Simulation summary

crystal; case; method; remark; result
OH-terminated amorphous SiO2 (4.1 OH nm⁻²); "etch step (*O)SiF3 + PF3(g) → *OPF2 + SiF4(g) (PF3 breaking the last Si-O back bond; once the site has reacted with 2 HF), four-coordinate Si site, Si-F = 1.56/1.57/1.57 Å and Si-O = 1.60 Å in the initial state, 1.60 Å bond dissociates, 1.45 nm² periodic cell"; HSE06-D3(BJ)//r²SCAN+rVV10; "not checked against measurements; a better way to the gas may need less; one patch of a glass that a learned potential made; one site of one small amorphous model; the surface is metastable, as it has a lower form"; desorption energy of the gas-phase product 0.24 eV
(111)-oriented silicon in which every top surface atom carries one H atom; etch step (*Si)3Si• + Br2(g) → (*Si)3SiBr + Br(g) (the dangling bond taking Br from Br2), lateral cell size: 1.15 nm²; HSE06-D3(BJ)//r²SCAN+rVV10 with a ωB97M-V cluster correction; "not checked against measurements; its electronic state is in doubt"; desorption energy of the gas-phase product 0.29 eV
bare amorphous HfO2; "etch step *Hf + *OH + HBr(g) → *Hf-Br + H2O(g) (HBr turning OH into H2O; once the site has reacted with 1 HBr), 1.19 nm² cell"; RPBE//r²SCAN+rVV10; "not checked against measurements; a better way to the gas may need less; one patch of a glass that a learned potential made"; desorption energy (E_des) of the gas-phase product 0.26 eV